DFT results

r2SCAN+rVV10 run on scandium cobalt antimonide Sc6CoSb2 in P-62m finished: hyperbolic bandwidth = 0.00 eV, chroma C* = 4, L* = 71.6, redness (a*) = 2, yellowness (b*) = 4, lowest principal plasma energy = 1.50 eV
r2SCAN meta-GGA run on terbium palladium silicide TbPd2Si2 in I4/mmm finished: hyperbolic bandwidth = 0.00 eV, chroma C* = 12, L* = 77, redness (a*) = 2, yellowness (b*) = 12, lowest principal plasma energy = 4.78 eV
r2SCAN meta-GGA run on Hg2SnGeAs4 in I-4 finished: hyperbolic bandwidth = 0.00 eV, chroma C* = 4, L* = 68, redness (a*) = 4, yellowness (b*) = -2, flat-surface solar absorptance = 57 %
r2SCAN meta-GGA run on Pd2MnIn in Fm-3m finished: hyperbolic bandwidth = 0.00 eV, chroma C* = 9, L* = 73, redness (a*) = 6, yellowness (b*) = 6, lowest principal plasma energy = 7.33 eV
r2SCAN+rVV10 run on zirconium copper antimonide Zr2CuSb3 in P-4m2 finished: hyperbolic bandwidth = 0.05 eV, chroma C* = 2, L* = 71, redness (a*) = 2, yellowness (b*) = 0.0, lowest principal plasma energy = 1.84 eV
r2SCAN meta-GGA run on TiRuO4 in Cmmm finished: hyperbolic bandwidth = 0.00 eV, chroma C* = 13, L* = 54, redness (a*) = 8, yellowness (b*) = -10, flat-surface solar absorptance = 68 %
r2SCAN meta-GGA run on NP-SnPdLa finished: hyperbolic bandwidth = 0.00 eV, chroma C* = 5, L* = 73.9, redness (a*) = -4, yellowness (b*) = 2, lowest principal plasma energy = 2.66 eV
r2SCAN meta-GGA run on Nb2Mo2C3 in C2/m finished: hyperbolic bandwidth = 0.00 eV, chroma C* = 4, L* = 80, redness (a*) = -2, yellowness (b*) = 4, lowest principal plasma energy = 3.29 eV